At the optB88-vdW//rev-vdW-DF2 level, the reaction HI* → H* + I* on Mo(110) precovered with 1.7 PhEt per nm² (1.75 nm² cell, PhEt: ethylbenzene) (remark: the same calculation in rev-vdW-DF2 missed its lab check on clean surfaces' barriers; the search may have missed a lower arrangement of the layer; the clean surface was searched harder than the layer; the saddle is mainly another motion than the bond's breaking; the clean surface's cell may differ in width; the clean surface's value is doubtful) shows a coverage-induced shift of the transition-state energy from its clean-surface value, both relative to the gas phase of 0.04 eV.